Formula; Space group; Case; Functional; Remark; Result
ordered CdSe0.2S0.8; R3m, no. 160; -; r2SCAN and r2SCAN+rVV10; signs depend on the cell's orientation; "optical-phonon contribution to the Pockels tensor element r33 -1.19 pm/V; optical-phonon contribution to the Pockels tensor element r22 0.89 pm/V; optical-phonon contribution to the Pockels tensor element r13 0.63 pm/V; optical-phonon contribution to the Pockels tensor element r51 0.61 pm/V"
ThIr3B2; P6/mmm; -; r²SCAN; -; "one-dimensional rms displacement of Th atoms at 298 K 0.071 angstrom; one-dimensional rms displacement of Ir atoms at 298 K 0.073 angstrom; one-dimensional rms displacement of B atoms at 298 K 0.084 angstrom"
MnCaTeO6; P312, no. 149; at a temperature of 300 K; r2SCAN+U; -; "κ_lat (a axis) 17 W/m-K; LTC along the b-axis 17 W/m-K; phonon thermal conductivity parallel to c 6.1 W/m-K"
Sr2CaAl2P4; C2/m; at 600 K; r²SCAN; -; "cubic force at classical thermal amplitudes (% of harmonic) 26; percentage contribution of four-phonon processes to the scattering of heat-carrying phonons 13; coherence contribution to lattice thermal conductivity in percent 11"
1T-ZrS2; P-3m1; -; HSE06+SOC; -; "σaa/τ at zero doping and T = 900 K 0.00063 ×10¹⁸ per Ω m s; undoped electrical conductivity over relaxation time along the c axis at 900 K 0.00068 ×10¹⁸ per Ω m s"
TiBi3Ag3S8; R-3m, no. 166; p-type transport; r2SCAN+SOC; The undoped crystal's own electrons and holes change the coefficient by 10 μV/K or more up to 10¹⁸ per cm³ at 600 K and up to 10¹⁹ at 900 K, and the second set's often at heavier doping and lower temperature too. Those values hang on the gap, and on giving electrons and holes the same relaxation time. r2SCAN usually makes a gap too narrow. HSE06 gives these bands a gap of 0.89 eV; maximum PF/τ at 300 K with a Seebeck coefficient of at least 100 μV/K in magnitude 11 ×10¹⁰ W/(m K² s)
V2Co2O7; P21/c, no. 14; -; HSE06; -; "clamped-ion dielectric permittivity ε(∞) 4.48; refractive index (RI) 2.12; refractive index anisotropy (Δn) 0.129; below-bandgap Fresnel reflectance 0.128; optical polarizability 16.5 Å³ per formula unit"
theta-TaN; -; -; r²SCAN; -; "Δa/a0 in percent at a ΔV/V0 of 1% 0.35; per cent change in c-axis length for a unit-cell volume change of 1 per cent 0.29"
NiErSi3; Cmmm, no. 65; -; r²SCAN; -; "average frequency weighted by the Er partial VDOS 115 1/cm; average frequency weighted by the Ni partial VDOS 226 1/cm; average frequency weighted by the Si partial VDOS 297 1/cm"
alpha-ZnP2; P43212; -; r²SCAN; -; "temperature coefficient of the band gap at 300 K -0.34 meV/K; zero-point renormalization of the band gap -79 meV; band gap renormalization at 300 K -142 meV; change in band gap from 0 to 300 K -63 meV; mean optical dielectric constant 9.00"
Ta2C; Pnnm, no. 58; -; r²SCAN; -; "free-carrier plasma frequency 3.3 eV; root-mean-square Fermi velocity 0.51 ×10⁶ m/s; ħω_ln 22 meV; root-mean-square phonon energy ħω_2 weighted by electron–phonon coupling 36 meV; EPC constant λ × second moment of the phonon energy ⟨ω²⟩ 280 meV²; phonon energy ħω where cumulative λ(ω) reaches λ/2 19 meV"
Ru2Sr4O9; P321, no. 150; -; r2SCAN and HSE06; -; frequency of the highest polar LO mode 777 1/cm
CrP4O12; P-1, no. 2; -; r2SCAN+U; may be too low, without LO-TO splitting; frequency of the highest phonon mode 1295 1/cm
InPtSc; P-62m, no. 189; -; PBEsol+SOC; -; "a-axis resistivity at 300 K 85 μΩ cm; c-axis resistivity at 300 K 41 μΩ cm"
Nb; Cccm, no. 66; -; r²SCAN; -; median phonon energy weighted by contribution to the resistivity at 77 K 12 meV
GdKS2; R-3m, no. 166; at a temperature of 600 K; r2SCAN+rVV10; -; "phonon frequency below which 50% of the heat is carried for a grain size of 100 nm 71 1/cm; phonon frequency below which 90% of the heat is carried for a grain size of 100 nm 130 1/cm"